RuPtCu2Al8 (C2) by r2SCAN -> density of states within about 0.4 eV of the Fermi energy 0.418 states/eV per atom
NaLiTi4O8 (F-43m) by PBE -> density of states within about 0.4 eV of the Fermi energy 0.350 states/eV per atom, spin polarization ratio near the Fermi energy 5.51 %, maximum spin magnetic moment on a single atom 0.076 μ_B
Pt2SSe3 (P-3m1), P-3m1 ordering, 25% unlike pairs by PBE+D3(BJ) -> density of states within about 0.4 eV of the Fermi energy 0.234 states/eV per atom
SnSi2 (P3m1), -3.6% biaxial strain parallel to (0001) by PBE -> density of states within about 0.4 eV of the Fermi energy 0.254 states/eV per atom, average in-plane stress (tensile positive) -4.874 GPa